formula & space group & theory & result \\
\hline
CaLaRhPt & Amm2 & PET-OMat-S (machine-learned potential) & volume 23.7 Å³/atom \\
Cu2ScInW4O16 & C2 & PBEsol & hole mass (harmonic mean over directions) 1.980 m_e; shear modulus (Hill average) 51.83 GPa; Young's modulus (Hill average) 138.0 GPa; highest zone-centre vibration of the computed cell 847.4 cm⁻¹; energy of mixing from CuInW2O8 and CuScW2O8 in the C2/c structure 0.599 meV/atom; Poisson's ratio (Hill average) 0.331 \\